Calculated properties

- CaAcRuIr3 [R3m]: linear response in PBEsol electron-phonon coupling constant 1.45
- ZrTiAs [I4/mmm]: linear response in PBEsol electron-phonon coupling constant 0.22